[r2SCAN] ZrNiAsP (P4/nmm), interstitial He: change of the cell's net moment with one He atom added = 0.00 μB
[r2SCAN+rVV10] K3Nb4W18Bi4 (P4/mmm, no. 123): mean surface energy of the equilibrium shape = 0.46 J/m², share of the equilibrium shape on its main form of face = 83 %, flatness of the equilibrium shape = 8.95, elongation of the equilibrium shape = 1, sphericity of the equilibrium shape = 0.46
[r2SCAN] Co4Ni4PtAl (Cmmm, no. 65): shear modulus = 100 GPa, Young's modulus = 260 GPa
[r2SCAN+U] FeTi5Sn2O16 (Pmmm, no. 47): volume = 10.8 Å³ per atom